Simulation summary

formula; space group; functional; remark; CBM effective mass [m0]
FrNa2AsSe4; I-42m; GGA-PBEsol; -; 0.73
HgMg4S2Te3; R3m, rhombohedral; GGA-PBEsol; -; 0.10
TiSi3C4; P-4m2, tetragonal; AK13; -; 0.42
Ba4N2BrI; R-3m, rhombohedral; r²SCAN; -; 0.57
BaMg7O8; P-6m2, hexagonal; GGA-PBEsol; -; 0.28
Bi3SbO4F4; Cm, monoclinic; LDA; -; 0.51
LiScSeTe; R3m; GGA-PBEsol; -; 0.46
Cu2InBTe4; I-4, tetragonal; r²SCAN; doubtful; 0.40
InGa5Sb4As2; P1, triclinic; HSE; -; 0.03
CsKPdO2; C2/m, monoclinic; r²SCAN; -; 1.92
BaPdO3; P63mc, hexagonal; GGA-PBEsol; -; 1.49
KMg4SbBi2; P4/mmm, tetragonal; r²SCAN; -; 0.40
Cs3ReO4; I-42m, tetragonal; GGA-PBEsol; doubtful; 0.94
Ca2AlTaO6; Fm-3m, cubic; HSE; -; 0.75
Hg3Zn3S2Te4; P3m1, trigonal; HISS; -; 0.09
La2InFeO6; R-3, rhombohedral; PBEsol+SOC; "not the ground state; doubtful"; 4.38
SrSnPbTe3; Imm2, orthorhombic; r²SCAN; -; 0.15
Mg3AlGaS6; R3m, rhombohedral; OFR2; -; 0.38
Rb2SnCl2Br4; C2/m, monoclinic; r²SCAN; -; 0.46
BaTiAs2S8; P-3, trigonal; GLLB-SC; -; 1.29
NaLiRaSnSe4; I-4, tetragonal; GGA-PBEsol; -; 0.25
MgSiAsP; I212121, orthorhombic; SCAN+rVV10; -; 0.34
MgCd3STe3; Amm2, orthorhombic; r²SCAN; -; 0.13
Na6OTe2; P-3m1; GGA-PBEsol; -; 0.18